When a neutral yttrium-site vacancy (8-fold site) in Mg3Y2 (P4/mmm, tetragonal) (supercell size: 40 atoms) is calculated with WC, the density of states within about 0.4 eV of the Fermi energy is 0.887 states/eV per atom. When MnTiVSe4 (P1, triclinic) is calculated with r2SCAN+rVV10, the largest atomic spin magnetic moment is 4.387 Bohr magnetons. We ran DFT-PBEsol on a selenium substitutional on magnesium (site 2 of 2) in Mg3V2O8 (Cmce, orthorhombic) (1 in every 6 substituted) and found that its substitution energy is 7.1 eV. When a (010)-oriented surface of Al5PAsSb3 (Imm2, orthorhombic) (d_slab = 6.3 Å) is calculated with DFT-r2SCAN (remark: doubtful: the gap is so narrow that the bands may be crossed or inverted), the calculated band gap is 0.1 eV. We ran PET-OMAD-S (machine-learned potential) on the (100) surface of Ta4Mo (I4/m) (14.6 Å film) and found that its specific surface energy is 3.1 J/m². When a phosphorus substitutional on arsenic (8-fold site) in Sr2Ag4SbAs3 (C222, orthorhombic) (1 in every 9 substituted) is calculated with DFT-PBEsol, the density of states within about 0.4 eV of the Fermi energy is 0.247 states/eV per atom. When a (110)-oriented surface of Rb2KCoH6 (Fm-3m, cubic) (d_slab = 8.8 Å) is calculated with DFT-HSE06, the calculated band gap is 2.9 eV. We ran DFT-PBEsol on Co substituting for Os in GdOs2Si2 (I4/mmm) (1 in 10) and found that its substitution energy is -0.4 eV.